DFT results

* perovskite LuNiO3 [Pnma]: r2SCAN G 93 GPa, Young's modulus E 243 GPa
* CNSOF5 [P-1]: r2SCAN+rVV10 G 5 GPa, Young's modulus E 14 GPa
* Au1 Cs1 S3 Si1 [C2/m]: r2SCAN+rVV10 G 8 GPa, Young's modulus E 20 GPa
* Cl1 F1 O2 W1 [Cc]: r2SCAN+D4 G 20 GPa, Young's modulus E 49 GPa
* Ag2 La1 [Imma]: r2SCAN G 15 GPa, Young's modulus E 41 GPa
* Ag1 P1 Pt1 S2 [Cmc21]: r2SCAN G 34 GPa, Young's modulus E 93 GPa
* Br1 Tb1 [R-3m]: r2SCAN+D4 G 14 GPa, Young's modulus E 36 GPa
* Mn3 Pd5 [Cmmm]: PBEsol G 75 GPa, Young's modulus E 196 GPa
* MnCoAl2 [P4/mmm]: r2SCAN G 101 GPa, Young's modulus E 235 GPa
* Ca3 Ga2 Si2 [Immm]: r2SCAN G 42 GPa, Young's modulus E 100 GPa
* Cu2 Mg1 Pd6 [P42/mnm]: r2SCAN G 50 GPa, Young's modulus E 136 GPa
* Cu1 Hf15 Ir16 La8 [P-4m2]: PBEsol G 27 GPa, Young's modulus E 77 GPa
* Be1 Cd1 P4 Si2 [I-4]: r2SCAN+rVV10 G 56 GPa, Young's modulus E 139 GPa
* Sc1 Sr1 Te4 Y1 [Pnma]: r2SCAN G 23 GPa, Young's modulus E 58 GPa
* Fe4 La3 O12 Sm1 [Pm]: r2SCAN+U G 85 GPa, Young's modulus E 219 GPa
* Hg1 Sb2 [P-3m1]: r2SCAN G 14 GPa, Young's modulus E 36 GPa